Calculated properties

According to transition-state theory on HSE06-D3(BJ)//r2SCAN+rVV10, the reaction Ge-H* + Ge2H6 → Ge-GeH2(GeH3)* + H2 on 2×1 reconstruction of the Si₀.₅Ge₀.₅ (100) surface terminated with one hydrogen per dimerized atom (1.22 nm² cell, gas at 10 Pa) (remark: not checked against measurements; one random arrangement of the alloy) has a base-10 logarithm of the product desorption rate constant in s⁻¹ at 250 °C of 12.3.